Simulation summary

| compound | space group | system | method | remark | result |
|---|---|---|---|---|---|
| densified amorphous SiO2 | - | one NH3 molecule, at one cell's lowest site, centred 2.37 Å from the nearest atom of the undisturbed glass, closest contact N to Si 2.05 Å | r2SCAN on r2SCAN+rVV10 geometries | not checked against measurements; the glass is a bond-switching model | solution energy (from the free gas, negative if bound) -0.35 eV |
| Ge_i in amorphous Al2O3 | - | charge state 0, averaged over the lowest-energy site in each cell | HSE06 on r2SCAN geometries | not checked against measurements; a learned potential made the glass | solution energy (against a free Ge atom) -0.73 eV |
| low-density a-SiO2 with one extra Na atom | - | charge state +1, EF at midgap, averaged over the lowest-energy site of each cell | HSE06 on r2SCAN geometries | not checked against measurements; the glass is a bond-switching model | solution energy (against a free Na atom) -2.90 eV |
| WC | P-6m2 | Mo on W's site | PBEsol on r2SCAN geometries | not checked against measurements | solution energy (against bulk Mo and bulk W) 0.04 eV |
| amorphous hydrogenated silicon carbide (a-SiC:H) containing 42 at.% hydrogen (Si40C44H60 model) | - | one Xe atom, lowest-energy interstitial site of one cell, centre 2.87 Å from the nearest pristine host atom, shortest contact with the host Xe···H 2.90 Å | r2SCAN+rVV10 | not checked against measurements; the glass is a bond-switching model | solution energy (from the free gas, negative if bound) -0.39 eV; zero-point correction to the solution energy 0.01 eV |
| NiSi | No. 62 | Au_Si center | RPBE on r2SCAN geometries | not checked against measurements | solution energy (against bulk Au and bulk Si) 1.42 eV |
| extra Al atom in OSG (SiCOH) with a CH3:Si ratio of 1:3 | - | charge state 0, averaged over the lowest-energy site in each cell | HSE06 on r2SCAN geometries | not checked against measurements; the glass is a bond-switching model | solution energy (against a free Al atom) -1.26 eV |
| scandium interstitial in hydrogenated SiCN glass, 39 at.% hydrogen | - | charge state +1, EF at midgap, averaged over the lowest-energy site of each cell | DD-PBE0 on r2SCAN geometries | not checked against measurements; the glass is a bond-switching model | solution energy (against a free Sc atom) -4.45 eV |
| Ag_i in amorphous As2Se3 | - | charge state -1, EF at midgap, averaged over the lowest-energy site of each cell | DD-PBE0 on r2SCAN geometries | not checked against measurements; a learned potential made the glass; the guest binds to a flaw of the glass in some cells | solution energy (against a free Ag atom) -2.50 eV |
| amorphous Si:H at 10 at.% H concentration (cell composition H12Si108) | - | one Ne atom, lowest-energy interstitial site of one cell, centre 2.9 Å from the nearest pristine host atom, shortest contact with the host Ne···Si 2.96 Å | r2SCAN+rVV10 | not checked against measurements; a learned potential made the glass | solution energy (from the free gas, negative if bound) 0.08 eV; zero-point correction to the solution energy 0.02 eV |
| an extra Mo atom in amorphous Al2O3 | - | charge +1, Fermi level at mid-gap, mean over cells' lowest sites | DD-PBE0 on r2SCAN geometries | not checked against measurements; a learned potential made the glass; the glass settled further in some cells | solution energy (against a free Mo atom) -1.93 eV |
| TaN | No. 187 | Al_i center | RPBE on r2SCAN geometries | not checked against measurements | solution energy (against bulk Al) 9.28 eV |
| Ca_i in amorphous Si4O5N2 | - | charge state +1, EF at midgap, averaged over the lowest-energy site of each cell | DD-PBE0 on r2SCAN geometries | not checked against measurements; a learned potential made the glass | solution energy (against a free Ca atom) -3.55 eV |
| TaSi2 | No. 180 | Ge_Ta center, element-rich limits at μi = μi(pure element) or where a vacancy formation energy reaches zero, other compounds neglected | optB86b-vdW on r2SCAN geometries | not checked against measurements | solution energy (Ta-rich, Ge from bulk Ge) 4.57 eV; solution energy (Si-rich, Ge from bulk Ge) 3.21 eV |
| Ta2AlC | P63/mmc | interstitial Ru | optB86b-vdW on r2SCAN geometries | not checked against measurements | solution energy (against bulk Ru) 1.39 eV |
| extra Mo atom in phosphosilicate glass with one P to eight Si | - | charge state +2, EF at midgap, averaged over the lowest-energy site of each cell | DD-PBE0 on r2SCAN geometries | not checked against measurements; the glass is a bond-switching model | solution energy (against a free Mo atom) -2.53 eV |